DFT results

We ran r2SCAN on NpAl3 [Pm-3m] and found that its ΔHf is -0.3 eV/atom. When CaPdAs [P63/mmc] is calculated with r2SCAN, the ΔHf is -1.0 eV/atom. When the (111) silicon face of cubic SiC strained by +2% with two-thirds of its sites occupied by fluorine and the rest by chlorine is calculated with VASP (HSE06), the ionization energy I is 8.18 eV. When CaBe2As2 [P-3m1] is calculated with DD-r²SCANH with spin-orbit coupling, the calculated Eg is 1.3 eV. We ran r2SCAN on cubic BZO and found that its mass density is 6.18 g/cm³, its formation energy ΔEcp relative to the most competing phases is -52 meV atom⁻¹ and its atomization energy per atom is 6.85 eV/atom. Experimentally, it has a density of 6.24 g/cm³ (cubic perovskite). We ran vdW-DF3-opt2 on Y2PBr2 [R-3m] and found that its V/N is 27 Å³/atom. When YNi2Ge2 [I4/mmm] is calculated with r2SCAN, the net spin moment is 0.0 μ_B/atom. We ran r2SCAN on AcNi2Ga3 [Cmcm] and found that its V/N is 17 Å³/atom.